amorphous As21Ge21S58; r2SCAN+rVV10 (remark: a learned potential made the glass); electronic dielectric constant: 5.59; static dielectric constant: 8.63
non-crystalline Ge–Si–S (22 at.% Ge, 44 at.% Si and 34 at.% S); r2SCAN+rVV10 (remark: a learned potential made the glass); electronic dielectric constant: 9.54; static dielectric constant: 12.4